Calculated properties

Calculations on the reaction SiH2Cl2(g) → SiHCl2* + H* (dissociative adsorption) at two top atoms that face each other across a trough (bare Si and bare Si) on otherwise H-passivated Si(110) surface (1.25 nm² surface cell) with r2SCAN+rVV10 (remark: this method missed its lab check on barriers; a barrierless path may exist) yield an activation energy from the adsorbed state of 0.06 eV, an energy of the transition state above the separated reactants of -0.22 eV, a reverse activation energy of 2.11 eV and a max(E_j − E_i) over all states i and later states j of the reaction path of 0.06 eV.